formula, case, functional, remark, result
α-cristobalite SiO2(101) with 4.9 single silanols per nm², "etch step (*O)3SiF + HF(g) + NH3(g) → (*O)2SiF2 + *OH + NH3(g) (HF breaking the Si-O back bond, with NH3 as the proton's relay), 1.63 nm² cell", r2SCAN+rVV10, a proton is already shared or passed in the adsorbed state, ZPVE correction to the pre-reaction co-adsorption energy of both molecules 0.20 eV
fluorinated α-Al2O3(1-102) with surface densities of 8.2 nm⁻² terminal F and 8.2 nm⁻² bridging F, "etch step *AlF + *O + HF(g) + HF(g) → *AlF-F + *O-H + HF(g), where F is shared with Al (HF splitting its H-F bond over AlF and O, with a second HF as the proton's relay), at a site with one Al that starts bonded to O at 1.83, O at 1.85, O at 1.88, O at 1.94, O at 2.00 and F at 1.93 Å, 1.22 nm² cell", r2SCAN+rVV10, "the surface is metastable, as it has a lower form", "ΔE_ZPE (coadsorption of both molecules, before reaction) 0.12 eV"
"silicon (100)-(2×1) surface whose dimers each carry one NH2 and one H, with NH2 always on the same side of the row", "etch step (*Si)2(*SiH)Si(NH2) + HF(g) + HF(g) → (*Si)2(*SiH)SiF + HF(g) + NH3(g) (HF replacing NH2, with a second HF as the proton's relay), computational cell spanning 1.18 nm² in the surface plane", r2SCAN+rVV10, -, "ΔE_ZPE (coadsorption of both molecules, before reaction) 0.16 eV; ZPE correction to the reaction energy (separated reactants → separated products) 0.04 eV"